1. Fe3N2S (space group Cc): DFT-r2SCAN mean atomic volume 13 Å3/atom
2. SrPbLaFeO6 (space group P21): r²SCAN+U largest atomic magnetic moment 3.95 μ_B, saturation magnetisation μ_0M_s 0.00 T, energy of the lowest non-ferromagnetic order relative to the ferromagnetic state -47 meV per magnetic atom
3. ordered Rb0.5K1.5NaAlH6 (space group P-4m2): DFT-r2SCAN ρ 1.96 g/cc, ΔE vs. competing phases 1 meV atom⁻¹, E_coh per atom 2.37 eV atom⁻¹
4. o-phosphoric anhydride: DD-RSH-CAM calculated band gap 10.8 eV; vs lab value: P2O5 (amorphous): optical gap 8.6 eV (UV absorption edge)
5. GaGe3N5 (space group P1): DFT-r2SCAN mean atomic volume 12 Å3/atom
6. BeNiScO4 (space group Pnma): r²SCAN+U E_form -2.6 eV atom⁻¹
7. Th3P4-type Th3As4, spin-restricted: r²SCAN+rVV10 ρ 9.46 g/cc, E_coh per atom 6.01 eV atom⁻¹
8. NaCaBiO4 (space group Pnma): DFT-HSE06 E_form -1.7 eV atom⁻¹
9. Na2OsNbO6 (space group P21/c): DFT-HSE06 largest atomic magnetic moment 1.31 μ_B, saturation magnetisation μ_0M_s 0.00 T, energy of the lowest non-ferromagnetic order relative to the ferromagnetic state -145 meV per magnetic atom
10. Co8Ni6Pd3Cu11 (space group P4/mmm): DFT-r2SCAN (remark: the magnetic order is undecided) largest atomic magnetic moment 2.00 μ_B, saturation magnetisation μ_0M_s 0.68 T, unsigned degree of spin polarisation at EF 50 %, energy of the lowest non-ferromagnetic order relative to the ferromagnetic state 0.0 meV per magnetic atom
11. GeSbTe (space group P-3m1): vdW-DF3-opt2 mean atomic volume 29 Å3/atom
12. Hf9Ta10O16H13 (space group I-4m2): r²SCAN+rVV10 ρ 12.36 g/cc, ΔE vs. competing phases 67 meV atom⁻¹, E_coh per atom 6.57 eV atom⁻¹, density of states at the Fermi level 0.12 per eV per atom
13. CoAgAs (space group P-62m): r²SCAN+rVV10 net spin moment 0.0 μB/atom
14. perovskite CaCrO3: DFT-r2SCAN elastic shear modulus 108.9 GPa, E-modulus 275 GPa
15. Ba2CuZrN3 (space group P-1): DFT-r2SCAN mean atomic volume 20 Å3/atom
16. Ba10Ni5O17 (space group C2/m): DFT-r2SCAN E_form -2.2 eV atom⁻¹
17. Hf3Pt4Sb4 (space group I-42m): DFT-HSE06 calculated band gap 1.3 eV
18. Ta24Os5Au3 (space group P4/mmm): DFT-r2SCAN bulk modulus B 238 GPa
19. manganese(IV) oxide (space group P-31m): r²SCAN+U ρ 5.32 g/cc; vs lab value: MnO2 (pyrolusite, P42/mnm): density 5.06 g/cm³ (from specific gravity)
20. V2MoS6 (space group P63/mmc): r²SCAN+rVV10 (remark: the magnetic order is undecided) largest atomic magnetic moment 0.90 μ_B, saturation magnetisation μ_0M_s 0.00 T, unsigned degree of spin polarisation at EF 0.00 %, energy of the lowest non-ferromagnetic order relative to the ferromagnetic state -1 meV per magnetic atom
21. chalcocyanite (cupric sulfate): r²SCAN+U calculated minimum direct energy gap 2.22 eV
22. Ti4Mn6AlGe (space group R-3m): DFT-r2SCAN mean atomic volume 14 Å3/atom
23. Ba2NiSeO6 (space group R-3m): r²SCAN+U largest atomic magnetic moment 1.73 μ_B, saturation magnetisation μ_0M_s 0.00 T, energy of the lowest non-ferromagnetic order relative to the ferromagnetic state -5 meV per magnetic atom
24. Ag2Zn2O3(O2) (space group C2): DFT-r2SCAN calculated band gap 0.0 eV